Simulation summary

r²SCAN predicts that a dilute Cu solute in TaNb₂N₃ (space group P6₃/mmc) has a heat of solution of Cu of 2.19 eV, a heat of solution of Cu at saturation of 2.19 eV, a change of volume by one atom of Cu of -2.0 Å³ and an excess of the heat at saturation over that from the element of 0.00 eV.
r²SCAN predicts that the (110) facet of NbMnFe₂Sn₈ (space group P422) (remark: on the first side of (110), next to Mn and Nb) has an energy of H2's fragments side by side in r2SCAN of -1.00 eV.
r²SCAN predicts that Ba₄SrH₄(CN₂)₃ (space group Pba2) has a shear modulus of 24 GPa and a Young's modulus of 61 GPa.
r2SCAN+U gives barium cuprate (space group P4/mmm) a largest atomic moment of 0.52 μB, a magnetisation of 0.00 T and a lead of parallel spins over the best other order of -104.7 meV per magnetic atom.
r²SCAN gives NaTi₃Ru₃AlBi (space group I4̄m2) a calculated band gap of 0.00 eV.
r²SCAN predicts that La₂SnO (space group Pnma) has a formation energy of -2.02 eV per atom.
r2SCAN, with faces that a learned potential relaxed and DFT didn't predicts that Sc₃Zr₅Ga₂C₅Br (space group R3m) has a formation energy of a 5 nm particle, from slabs that a learned potential relaxed and DFT didn't of -0.771 eV per atom.
HSE06 gives boron monoarsenide (space group P6₃mc) a magnetic moment of 0.00 μB per atom.
r2SCAN+rVV10 gives the (0001) facet of Al₇Cr₃Te₁₄ (space group P3̄) a surface energy of 0.12 J/m².
HSE06 gives Ca₃MnN₃ (space group P6₃/m) a calculated band gap of 1.29 eV.
the RPA on formation and cohesion (on r2SCAN's orbitals) predicts that CsTa2WTeSe3S2 (space group Cm) has a formation energy by the RPA of -1.00 eV per atom.
HSE06 gives tapiolite-(Mn) (manganese(II) tantalate) a formation energy of -2.77 eV per atom.